Simulation summary

| crystal | case | theory | remark | result |
|---|---|---|---|---|
| N_O with added F near the a-Al2O3/a-InGaZnO4 interface | z = 2.5 Å into amorphous InGaZnO4, with z = 0 at interface 1 | hybrid DFT (HSE06) | one site in one model; shallow levels aren't counted; includes a wider rearrangement of the stack; a more oxidized form may be more stable | preferred charge state for a Fermi level at the valence band top of amorphous InGaZnO4 4 e |
| interstitial O near the interface of amorphous HfO2 on amorphous InGaZnO4 | 0.7 Å into the amorphous InGaZnO4 from interface 1, bonded to 1 In + 1 O at charge +1, bonded to 1 Ga + 1 In + 1 Zn at charge -2 | hybrid DFT (HSE06) | one site in one model; shallow levels aren't counted; includes a wider rearrangement of the stack; the defect moves or rebonds away from this site; its depth differs with its charge | preferred charge state for a Fermi level at the valence band top of amorphous InGaZnO4 1 e; equilibrium charge state at EF = EC in a-InGaZnO4 -2 e |